{"compound": "TiS", "space_group": "P-6m2", "method": "r2SCAN meta-GGA", "orientation-averaged linear CTE (1000 K) [10⁻⁶/K]": 10.1, "orientation-averaged linear CTE (1300 K) [10⁻⁶/K]": 10.2}